First-principles data

GeMgN₅Sc₃ [R3m] by r2SCAN → formation energy -1.40 eV per atom